Computed values

1. SrPtGe2 [R-3m, #166]: HSEsol computed bandgap energy 0.00 eV